Formula & Symmetry & Case & Functional & Result \\
\hline
Pt$_2$Hf$_2$S$_3$Se$_5$ & - & neutral sulfur on the platinum site in a sheet, 36-atom supercell & HSE06 & height between the outermost atoms 3.315 Å; mean outward shift of the defect site's first shell of neighbours 0.071 Å; largest shift of a host atom 0.265 Å \\
PbCa$_2$Br$_6$ & - & neutral bromine-site vacancy (next to 1 Ca and 2 Pb) in a sheet, 27-atom supercell & HSE06 & height between the outermost atoms 3.384 Å; mean outward shift of the defect site's first shell of neighbours -0.059 Å; largest shift of a host atom 0.399 Å \\
WSSe & - & Sb substituting for W (next to 4 S and 2 Se) in a sheet, 25% Sb & r²SCAN & height between the outermost atoms 3.296 Å; mean distance from the doped site to its 6 nearest neighbours 2.638 Å; change in area per atom 12.06 % \\
NiSe$_2$ & - & neutral selenium-site vacancy in a sheet, 36-atom supercell & HSE06 & height between the outermost atoms 2.567 Å; mean outward shift of the defect site's first shell of neighbours 0.055 Å; largest shift of a host atom 0.082 Å \\
W$_2$NbS$_5$Te & - & neutral tungsten-site vacancy (next to 4 S and 2 Te) in a sheet, 27-atom supercell & r²SCAN & height between the outermost atoms 3.811 Å; mean outward shift of the defect site's first shell of neighbours 0.003 Å; largest shift of a host atom 0.298 Å \\
SrGe2As2 & - & neutral Ge vacancy in a sheet, 35-atom cell & r²SCAN & height between the outermost atoms 6.667 Å; mean outward shift of the defect site's first shell of neighbours 0.052 Å; largest shift of a host atom 0.162 Å \\
PH$_4$Br & No. 129 & two-dimensional crystal, 3 ML & HSE06+D3 & height between the outermost atoms 13.02 Å; mean spacing of the layers 4.302 Å \\
ZnPSeS$_2$ & - & neutral selenium on the phosphorus site in a sheet, 30-atom supercell & r²SCAN & height between the outermost atoms 3.523 Å \\
AgNbTaS$_4$ & - & neutral silver on the niobium site in a sheet, 28-atom supercell & r²SCAN & height between the outermost atoms 10.53 Å; mean outward shift of the defect site's first shell of neighbours 0.120 Å; largest shift of a host atom 0.224 Å \\
Sn$_2$NbS$_6$ & - & neutral sulfur on the tin site in a sheet, 27-atom supercell & PBEsol & height between the outermost atoms 3.127 Å; mean outward shift of the defect site's first shell of neighbours 0.025 Å; largest shift of a host atom 0.455 Å \\
SnTeS4 & - & neutral Te-on-S antisite (next to 1 Sn and 2 Te) in a sheet, 36-atom cell & r²SCAN & height between the outermost atoms 3.537 Å; mean outward shift of the defect site's first shell of neighbours 0.007 Å; largest shift of a host atom 0.099 Å \\
WSnS2Se2 & - & Te substituting for Se (2-fold site) in a sheet, 8.33% Te & r²SCAN & height between the outermost atoms 3.455 Å; mean distance from the doped site to its 2 nearest neighbours 2.770 Å; change in area per atom 0.792 % \\
SnTiSSe$_3$ & - & neutral selenium-site vacancy (site 5 of 6) in a sheet, 36-atom supercell & r²SCAN & height between the outermost atoms 3.305 Å; mean outward shift of the defect site's first shell of neighbours 0.315 Å; largest shift of a host atom 0.431 Å \\
ZrHf$_4$STe$_9$ & - & neutral hafnium-site vacancy (site 2 of 4) in a sheet, 30-atom supercell & PBEsol & height between the outermost atoms 3.828 Å \\
Cs4KH5 & - & (11-20) film, about 9 Å thick (on the ordered crystal's own axes), with Li for the outermost Cs & PBEsol & height between the outermost atoms 7.545 Å; distance from a replaced site to the nearest atom of the rest of the film 1.803 Å \\
Nb$_2$CSSe & - & neutral selenium-site vacancy in a sheet, 35-atom supercell & r²SCAN & height between the outermost atoms 5.775 Å; mean outward shift of the defect site's first shell of neighbours 0.097 Å; largest shift of a host atom 0.109 Å \\
GeRhTe$_3$ & - & neutral germanium on the tellurium site in a sheet, 30-atom supercell & r²SCAN & height between the outermost atoms 3.334 Å; mean outward shift of the defect site's first shell of neighbours -0.033 Å; largest shift of a host atom 0.411 Å \\
Bi$_2$O$_2$ClBr & - & neutral bromine on the chlorine site in a sheet, in-plane strain ε$_{xx}$ = ε$_{yy}$ = -2%, 24 atoms per cell & PBEsol & height between the outermost atoms 5.836 Å; mean outward shift of the defect site's first shell of neighbours -0.001 Å; largest shift of a host atom 0.008 Å \\
NbPo2H & R3m & sheet, 3 layers & HSE06+D3 & height between the outermost atoms 19.02 Å; mean spacing of the layers 7.512 Å \\
Sn$_4$TiS$_5$Se$_5$ & - & neutral sulfur on the selenium site (site 5 of 5) in a sheet, 30-atom supercell & HSE06 & height between the outermost atoms 3.169 Å; mean outward shift of the defect site's first shell of neighbours -0.018 Å; largest shift of a host atom 0.074 Å \\
Bi2Se2Te & - & S substituting for Se (3-fold site) in a sheet, 12.5% S & HSE06 & height between the outermost atoms 7.095 Å; mean distance from the doped site to its 3 nearest neighbours 2.740 Å; change in area per atom -0.590 % \\
ZrS2 & - & Se substituting for S in a sheet, 3.12% Se & HSE06 & height between the outermost atoms 3.083 Å; mean distance from the doped site to its 3 nearest neighbours 2.694 Å; change in area per atom 0.195 % \\
PtSe2Br2 & - & neutral Se vacancy in a sheet, 20-atom cell & HSE06 & height between the outermost atoms 4.710 Å; mean outward shift of the defect site's first shell of neighbours -0.023 Å; largest shift of a host atom 0.316 Å \\
Sb$_2$Te$_3$ & - & antimony-site lead in a sheet, 5.56% Pb-doped & r²SCAN & height between the outermost atoms 7.504 Å; mean distance from the doped site to its 6 nearest neighbours 3.217 Å; change in area per atom -0.003 % \\
LuOBr & - & bromine-site tellurium in a sheet, 12.5% Te-doped & r²SCAN & height between the outermost atoms 6.981 Å; mean distance from the doped site to its 3 nearest neighbours 3.140 Å; change in area per atom -0.427 % \\
CrV$_2$S$_6$ & No. 12 & two-dimensional crystal, 2 ML & r2SCAN+D3(BJ) & height between the outermost atoms 8.823 Å; mean spacing of the layers 5.874 Å \\
Sn$_2$NbHfS$_8$ & - & neutral hafnium on the tin site (site 1 of 2) in a sheet, 36-atom supercell & r²SCAN & height between the outermost atoms 3.105 Å; mean outward shift of the defect site's first shell of neighbours -0.021 Å; largest shift of a host atom 0.071 Å \\
As$_2$Te$_3$ & - & tellurium-site chlorine (3-fold site) in a sheet, 16.7% Cl-doped & r²SCAN & height between the outermost atoms 6.869 Å; mean distance from the doped site to its 3 nearest neighbours 2.905 Å \\
ZrP$_2$O$_6$F$_2$ & - & neutral oxygen-site vacancy in a sheet, 33-atom supercell & HSE06 & height between the outermost atoms 6.247 Å; mean outward shift of the defect site's first shell of neighbours -0.473 Å; largest shift of a host atom 0.583 Å \\
AlInSe$_3$ & - & selenium-site arsenic (next to 3 Al) in a sheet, 8.33% As-doped & r²SCAN & height between the outermost atoms 6.647 Å; mean distance from the doped site to its 3 nearest neighbours 2.414 Å; change in area per atom -1.388 % \\
PdTiZr$_2$Te$_8$ & - & neutral tellurium-site vacancy (site 6 of 8) in a sheet, 36-atom supercell & r²SCAN & height between the outermost atoms 3.797 Å; mean outward shift of the defect site's first shell of neighbours 0.391 Å; largest shift of a host atom 0.406 Å \\
LiH2N & - & Ni substituting for Li in a sheet, 25% Ni & HSE06 & height between the outermost atoms 4.090 Å; mean distance from the doped site to its 10 nearest neighbours 2.537 Å; change in area per atom 1.429 % \\